crystal & space group & system & method & remark & result \\
\hline
anatase TiO2 & I41/amd & Mo replacing Ti & DD-RSH-CAM & - & shortest Mo–O bond length, q = +2 1.86 Å; distance of the Mo atom from the lattice site, charge +2 0.00 Å; shortest Mo–O bond length, q = +1 1.82 Å; distance of the Mo atom from the lattice site, charge +1 0.10 Å \\
α-cristobalite SiO2(101) surface with 4.9 single silanol groups per nm² & - & band of the O-H stretch of hydrogen-bonded OH bonded to Si (the lower in wavenumber of 2 such; one mode per cell) at the reacting site before the step Sn-O-H* + HfCl4 → Sn-O-HfCl3* + HCl (earlier: SnCl4 binds at O-H and loses Cl as HCl, then H2O replaces the grafted group's Cl with OH, releasing HCl (three times)), 1.6 nm² cell & rev-vdW-DF2 & such values missed their lab check in r2SCAN+rVV10 & harmonic wavenumber 3236 cm^-1 \\
ordered Hf0.5Zr0.5O2 & Pc & O-site vacancy complexed with La replacing Hf, polar orthorhombic phase, Hf and Zr in alternate (001) planes, charge -2, spin 1/2, on the O site with 2 Hf and 1 Zr at a mean 2.11 Å, about C1 symmetry, nucleus: Zr with 7 O at 2.04 to 2.33 Å, 6.19 Å from the atom with the most spin & PBEsol on HSE06 geometries & hardly checked against measurements for such a metal; much of the isotropic part may be the PAW potential's error; the isotropic part is numerically unsure by about 3 MHz; the orbital term is left out, and may be large; the isotropic part lacks core polarization & isotropic ⁹¹Zr HFCC 5.40 MHz \\
Ge-substituted InGaZnO4 (R3m, 25% of the Zn sublattice, 3.1×10²¹ cm⁻³) & - & crystal with Ga and Zn in separate layers, periodic array of neutral dopants, at the undoped r2SCAN lattice, site symmetry m & r²SCAN & not checked against measurements; the host is distorted throughout the cell & lattice strain Δc/c₀ at zero stress 0.210 %; stress-free strain perpendicular to c 0.301 %; dopant lattice expansion coefficient β = (Δa/a)/N 0.88 Å^3; calculated lattice-strain contribution to the doping-induced band gap change -0.030 eV \\
reactant complex of the gas-phase protolysis Si(CH3)2(N(CH3)2)(OCH3) + CH3OH → Si(CH3)(N(CH3)2)(OCH3)2 + CH4 & - & singlet & r2SCAN-D4//ωB97X-D3(BJ) & not checked against measurements & H_rel (298 K, separated reactants as zero) -25.6 kJ/mol \\
CH3CH2I* on CH2CHCHCH2-precovered Ru(0001), 2.0 CH2CHCHCH2 nm⁻² & - & 1.02 nm² cell & r2SCAN+rVV10//rev-vdW-DF2 & the same calculation in rev-vdW-DF2 missed its lab check on clean surfaces & adsorption energy, with more negative values meaning stronger binding -1.34 eV; change in adsorption energy relative to the clean surface (positive = weaker binding) 0.31 eV \\
unfunctionalized (0001) face of hexagonal La2O3 & - & Hf atom (bonded to 4 Cl, and to O of the surface) of intact adsorbed HfCl4, coverage 0.83 per nm² & r2SCAN+rVV10 & - & d_min(Hf–Cl) 2.37 Å; longest Hf–Cl bond 2.54 Å; Hf–O bond length to the surface 1.89 Å; z − z(top heavy atom of the adsorbate-free surface) 2.3 Å \\
single Cu atom adsorbed at an A-type, square-microfaceted step of Re(0001) & - & - & transition-state theory on RPBE with r2SCAN+rVV10's prefactor & the same calculation in r2SCAN+rVV10 missed its lab check on barriers & per-path rate constant for adatom hopping on the terrace at 25 °C 6.7e+09 s⁻¹; per-path rate constant for adatom hopping on the terrace at 100 °C 2.2e+10 s⁻¹; per-path rate constant for adatom hopping on the terrace at 250 °C 8.2e+10 s⁻¹ \\
ScAl & Pm-3m & freestanding nanowire (growth direction [110], diameter 0.45 nm), 4 atoms per repeat, as Al2Sc2, 300 K, current along the wire & r²SCAN & not checked against measurements; magnetic here, unlike the bulk, perhaps spuriously; functionals differ widely on its moments & G_ball (ΔE_F = -0.2 eV) 0.183 G₀; G_ball (ΔE_F = -0.1 eV) 0.0043 G₀; G_ball (ΔE_F = +0.1 eV) 0.0023 G₀; G_ball (ΔE_F = +0.2 eV) 0.103 G₀ \\
In2O3 in the amorphous state & - & hydroxyl's O at interstitial H (charge -1; with two electrons trapped on metals) & LAK ΔSCF on r2SCAN geometries & a learned potential made the glass; most sites may ionize in a larger cell; some sites aren't minima in HSE06; most sites include a lasting rearrangement of the glass; most sites are probably less stable than at charge +1 & 1σ scatter in ΔE_B(O 1s) over 35 sites 0.39 eV \\
diamond(100)-(2×1), with one H on each dimer atom & - & recoil ejection of H from the surface, kick along the outward normal to the H atom, which has 1 H-C bond to the surface and is outermost, 1.01 nm² cell at 0 K & r²SCAN & Bader's method divides the host's own bonds unreliably & average QTAIM charge of the C atoms directly bonded to it before the impulse 0.02 e \\
aqueous-phase hydrolysis of the Si-O linkage by water in the Si(OH)F2-OSiH3 cluster representing SiO2 & - & 1 further explicit water, in pure water, an alternative to the lowest path found, associative path & ωB97M-V/C-PCM//B3LYP-D4 & this method missed its lab check & Gibbs energy of activation at 25 °C taken as the largest increase from the reactants or any preceding minimum 73.5 kJ/mol \\
dissociation of adsorbed IrH(PF3)4 to adsorbed IrH(PF3)3 and PF3 on the Ir(111) surface with NH preadsorbed at a coverage of 5.6 nm⁻² & - & 1.61 nm² cell & harmonic transition-state theory on r2SCAN+rVV10//rev-vdW-DF2 & the same calculation in rev-vdW-DF2 missed its lab check on clean surfaces' barriers; the layer has a lower arrangement that the search missed; the barrier may be too high, as the path starts above the reactants' lowest state; the layer rearranges into a higher form than its reference, and a lower one may exist; the search may have missed a lower arrangement of the layer; a lower path, on which other bonds change too, may exist; only an estimate, as no saddle converged; may be too fast, as any rise to the separated fragments isn't counted & lg(k_fwd/s⁻¹) at 200 °C 7.0; lg(k_fwd/s⁻¹) at 300 °C 7.7; lg(k_fwd/s⁻¹) at 400 °C 8.2; log10(s_r) at 300 °C, with s_r the reactive sticking coefficient without blocking by the layer -1.7 \\
bare amorphous Al2O3 & - & one impact of a neutral 35 eV Ar atom, incident along the normal, on a line that passes 0.79 Å from O 0.6 Å below the top and 0.88 Å from Al 1.2 Å below the top, slab at 0 K, depths below the host's highest atom, negative above it & r2SCAN molecular dynamics & one trajectory, not a mean; a learned potential made the glass & projectile depth at 42.8 fs 0.25 Å; projectile depth at 66.4 fs 0.08 Å; projectile depth at 109.7 fs -0.63 Å; projectile depth at 130.4 fs -1.07 Å; projectile depth at 149.7 fs -1.48 Å; projectile depth at 191 fs -2.38 Å \\
a-GaZnO (Ga:Zn = 2:1) & - & Ga atom (bonded to 4 O at 1.83 to 1.89 Å), defect-free, quenched sample 4 & LAK on r2SCAN geometries & such values missed their lab check; a learned potential made the glass & ⁷¹Ga quadrupole coupling constant (C_Q) 18.2 MHz \\
SiF2N(CH3)2* → N(CH3)2* + SiF2* on Co/Si-terminated CoSi2(110) & - & - & r2SCAN+rVV10//rev-vdW-DF2 & not checked against measurements & Δ_rE for separately adsorbed species 0.13 eV \\
Si dangling bond backed by two O and one Si near the SiO2/Si(001) interface (model 2) & - & 0.9 Å into the amorphous SiO2 from interface 1, total charge 0, reaction: Si-F + H2O → Si-OH + HF & r2SCAN+rVV10 & one path at one site in one model; the products have a lower arrangement; not checked against measurements & E_FS relative to isolated neutral passivated site + H2O(g) -0.02 eV \\
a shorted capacitor of wurtzite Al0.67Sc0.33N (0001) on Pt(111) and under W(110) & - & 8 cation planes thick, ordered alloy with zigzag chains of the rarer cation, fcc Pt and bcc W strained to fit the film, abrupt single-domain model, polarized away from the top interface, at the interface that the polarization points away from & r2SCAN+rVV10 & not checked against measurements; an electrode reconstructed & 2D density of Sc(film)···W(electrode) close contacts 15.7 per nm²; shortest Sc(film)–W(electrode) distance 2.71 Å; mean contact distance between the film's scandium and the electrode's tungsten atoms 3.31 Å \\
GaN & - & Fe replacing Ga complexed with Ca replacing Ga, charge -1, spin 5/2, about Cs symmetry, nucleus: Ga with 4 N at 1.90 to 1.96 Å, 3.21 Å from the atom with the most spin, mean of 2 alike & PBEsol on HSE06 geometries & - & ⁶⁹Ga quadrupolar coupling constant C_Q -8.86 MHz; atomic spin population (Voronoi partitioning) 0.022 electrons \\
dangling bond on an As atom bonded to two Ga and one As, near the interface of Al2O3 deposited on the As-terminated GaAs(001) surface & - & 1.6 Å into the GaAs from interface 2, the lower As-terminated (001) face of GaAs against Al2O3, total charge 0, reaction: As-H + H2O → As-OH + H2 & r²SCAN & one path at one site in one model; an end point may not be fully relaxed; the path dips below its start; not checked against measurements & energy of the initial state with respect to a lone neutral passivated site and a free H2O molecule -0.60 eV \\
gas-phase proton-transfer reaction Sn(CH3)4 + CH3CH2OH → Sn(CH3CH2O)(CH3)3 + CH4 & - & - & PBE0-D3(BJ)//ωB97X-D3(BJ) & the same calculation in ωB97M-V missed its lab check on activation energies & activation enthalpy at 298 K relative to the separated reactants on the singlet surface 123.7 kJ/mol \\
V2N & P-31m & Y diffusion by exchange with a vacancy, on V's site, paired with a vacancy of V & optB86b-vdW on r2SCAN geometries & not checked against measurements & solute–vacancy binding energy (positive = attractive) 1.21 eV \\
WSi2 & I4/mmm & one Cl atom captured by the Si monovacancy & PBEsol on rescaled r2SCAN geometries & not checked against measurements & log₁₀ c_v for 50% Cl trapping at 100 °C (c_v in vacancies per host atom) -89.8; log₁₀ c_v for 50% Cl trapping at 400 °C (c_v in vacancies per host atom) -49.9; log₁₀ c_v for 50% Cl trapping at 800 °C (c_v in vacancies per host atom) -31.4 \\
GaP & F-43m & interstitial lithium at a coherent (111) twin boundary, a rotation twin, charge +1 & HSE06 on r2SCAN geometries (VASP) & not checked against measurements; a relaxation didn't converge; uncertain by about 0.005 eV from the potential step across the fault & minimum segregation energy over sites in the planar fault, for the side of the polar fault on which the defect has the lower energy, negative if bound to the fault -0.012 eV \\
180°-twisted MgI2 bilayer with AbC AcB stacking & - & sites lettered from the bottom, anions in capitals & optB86b-vdW & not checked against measurements & VBM energy with the top-side vacuum level set to zero -6.480 eV; E_CBM − E_vac (top side) -2.929 eV \\
splitting of surface-bound Si3H8 into adsorbed SiH3SiH2SiH2 and one hydrogen adatom on the silicon-terminated (10-12) face of TaSi2 precovered with 6.5 iodine atoms per square nanometer & - & 1.53 nm² cell & harmonic transition-state theory on rev-vdW-DF2 & this method missed its lab check on clean surfaces' barriers; the surface itself rearranges; the search may have missed a lower arrangement of the layer; the barrier may be far too high, as the top wasn't joined to the reactant; no saddle, as the path falls straight to the products; further bonds break past the saddle & log10(s_r) at 300 °C, with s_r the reactive sticking coefficient without blocking by the layer -17.8 \\
bare MgO(100) surface & - & C atom (bonded to 3 H and C; one of 2 alike) of intact adsorbed AlMe2(OiPr), coverage 0.71 per nm² & PBEsol ΔSCF on r2SCAN+rVV10 geometries & its lab check passed, but had no case like this & C 1s BE (vs. E_vac of the adsorbate-free surface, one-point calibration to experiment) 289.30 eV \\
4H-SiC & P63mc & Ge on Si's site next to a vacancy of C, on the hexagonal site of Si and the quasi-cubic site of C, net spin 0 μB at charge +2 and 1 μB at charge +1 & HISS & such values missed their lab check & ΔE_rel at q = +2, initial geometry q = +1 0.68 eV; electron–phonon coupling strength (Huang–Rhys factor) in charge state +2, from the geometry of charge state +1 17; energy of the effective phonon mode at charge +2, 1D configuration coordinate for the +2/+1 transition 37 meV; ΔE_rel at q = +1, initial geometry q = +2 0.53 eV; electron–phonon coupling strength (Huang–Rhys factor) in charge state +1, from the geometry of charge state +2 13; energy of the effective phonon mode at charge +1, 1D configuration coordinate for the +2/+1 transition 36 meV \\
InGaZnO4 & P2/m & Li replacing Zn complexed with Li replacing Zn, Ga and Zn ordered in rows, charge -1, spin 1/2, about Cs symmetry, nucleus: In with 6 O at 2.14 to 2.26 Å, 3.06 Å from the atom with the most spin & HSE & the isotropic part lacks core polarization & isotropic part of the ¹¹⁵In hyperfine interaction -18.7 MHz; ¹¹⁵In anisotropic HF coupling A_aniso (A∥ = A_iso + 2A_aniso) -0.54 MHz \\
initially adsorbate-free Si(111)-(2×2) with adatoms and rest atoms, bearing 3.9 adsorbed HCl per nm² & - & 1.53 nm² cell & rev-vdW-DF2//r2SCAN+rVV10 & a rebuilt layer, which a real surface needn't reach; r2SCAN+rVV10 missed its lab check on level shifts & vacuum level shift relative to the unmodified surface, referenced to the electrostatic potential deep in the slab 0.36 eV \\
CCO* → C2* + O* on Rh(100) & - & - & r2SCAN+rVV10//rev-vdW-DF2 & the same calculation in rev-vdW-DF2 missed its lab check & forward activation barrier from the adsorbed reactant 2.53 eV \\
interstitial H near the GeO2/Ge(110) interface & - & 5.6 Å into the amorphous GeO2 from interface 2, bonded to 1 O at charge +1, bonded to 1 O at charge -1 & HSE & one site in one model; a metastable level; its rebonding leaves an atom further out short of a bond; the H stays a proton, with its electrons on the stack's own atoms; this method missed its lab check & ΔQ (0/-1) 4.3 amu^½ Å \\